Computed values

We ran RPBE//r2SCAN+rVV10 on the etch step (*O)3SiF + PF5(g) → (*O)2SiF2 + *OPF4 (PF5 breaking the Si-O back bond) on a-SiO2 surface with OH coverage of 4.1 nm⁻² (site: Si, initial bonds: F 1.58 Å, O 1.60 Å, O 1.61 Å, O 1.63 Å, bond broken: 1.60 Å, cell area: 1.45 nm²) (remark: r2SCAN+rVV10 missed its lab check on barriers; one patch of a glass that a learned potential made; one site of one small amorphous model; the reference surface relaxed to a lower form; the surface is metastable, as it has a lower form) and found that its activation energy Ea with respect to the adsorbed reactant state is 1.60 eV, its energy of the transition state with respect to the infinitely separated reactants is 1.84 eV, its Ea,rev is 0.74 eV and its overall activation energy (maximum energy increase from any state to any subsequent state) is 1.84 eV.